Crystal  Space group  Case  Method  Remark  Result
B2 RhAl  Pm-3m  -  DFT-HSE06  -  calculated band gap 0.00 eV
Nb3TaC2N2  P-6m2, no. 187  neutral native C interstitial (C_i), 32-atom cell  HSEsol+SOC  -  density of states within about 0.4 eV of the Fermi level 0.230 states/eV per atom
Cd3MgTe2Se2  Cmm2, no. 35  -  SCAN  -  energy of formation -0.73 eV per atom
Bi2CaO4  R-3m, no. 166  free-standing 2D crystal, 2 layers  sX-LDA  -  ionization potential 4.98 eV
CuScO2  -  (11-20) thin film, about 10 Å thick, with Al for the outermost Sc  DFT-HSE06  -  ionization potential 5.99 eV
InNaK2P2  C2/c, no. 15  neutral H interstitial (H_i), 24-atom cell, from the pure elements  AM05  doubtful: it includes the strain energy of another functional's geometry  defect formation energy 1.01 eV
Cu2NbZrSi4  P4mm, no. 99  neutral vacant Cu site (Va_Cu), 32-atom cell  DFT-HSE06  -  density of states within about 0.4 eV of the Fermi level 0.186 states/eV per atom
KAgF5  C2/m  -  DFT-r2SCAN  -  lattice constant a 9.008 Å; lattice constant b 4.160 Å; lattice constant c 5.990 Å; density 3.898 g/cm³; mean distance to the nearest neighbour 2.055 Å; β of the conventional cell 113.3 °
Ba4Cu4TeSSe4  P-1  -  DFT-HSE06  -  energy of formation -1.31 eV per atom
Ir8V  -  (110) thin film, about 11 Å thick ({100} on the underlying cubic axes), with Cu for the outermost Ir  DFT-r2SCAN  -  work function 4.21 eV
NiSi2 (nickel disilicide)  I4/mmm, no. 139  under -0.75% of biaxial strain in the (001) plane  LAK  -  density of states within about 0.4 eV of the Fermi level 0.262 states/eV per atom
La4Cs4SeS3Te4  R3m  -  DFT-r2SCAN  -  energy of formation -1.95 eV per atom
Au8Hf  I4/mmm, no. 139  -  DFT-PBEsol  -  volume 17.3 Å³ per atom
Al2NbTa  P4/mmm, no. 123  neutral Nb antisite on the Ta site (Nb_Ta), 32-atom cell, from the pure elements  PET-OMat-S (machine-learned potential)  -  defect formation energy -0.13 eV
CuInGe2O6  R3  -  DFT-r2SCAN  -  lattice constant a 5.159 Å; lattice constant c 13.18 Å
Cu5Au4  I4/mmm, no. 139  -  DFT (LDA)  -  density of states within about 0.4 eV of the Fermi level 0.273 states/eV per atom
ZnAu2Mg4  R-3m, no. 166  neutral Au antisite on the Mg site (Au_Mg) (11-fold site), 28-atom cell  HISS  -  density of states within about 0.4 eV of the Fermi level 0.263 states/eV per atom
Ga8Te5SeS2  Pm  -  PET-OMAD-S+D3(BJ) (machine-learned potential)  -  bulk modulus 34 GPa
GdBi (gadolinium monobismuthide)  Fm-3m, no. 225  -  DFT-PBEsol  doubtful  mean Fermi velocity 3.842 10⁵ m/s
SnSi3C2Ge2  Pm  neutral Si vacancy (site 5 of 6), 32-atom cell  DFT-r2SCAN  doubtful: the result may have an error that comes from the set-up or the analysis  mean outward shift of the defect site's first shell of neighbours 0.458 Å
D019 Ir3Mo  -  Cu substituting for Mo (Cu_Mo), 1 in 6  BEEF-vdW  -  density of states within about 0.4 eV of the Fermi level 0.668 states/eV per atom
NbTaSbO7F  Amm2, no. 38  -  DFT (LDA)  -  energy of formation -2.77 eV per atom
InZnNi4Hf2(10-10)  P-3m1, no. 164  3.6 Å film  optPBE-vdW  -  calculated band gap 0.00 eV
PdRh3Ba2Sb4  C222, no. 21  Cd substituting for Sb (Cd_Sb) (site 2 of 3), 1 in 12  r2SCAN+D3(BJ)-ATM  doubtful: it includes the strain energy of another functional's geometry  substitution energy 1.03 eV